Task: estimate the AM05 result for Mg₂Cd₆TeSSe₆ (space group P1) (remark: doubtful: it includes the strain energy of another functional's geometry).
Answer: enthalpy of mixing ΔH_mix from the Cm end members MgCd₃SSe₃ and MgCd₃TeSe₃ 0.164 meV/atom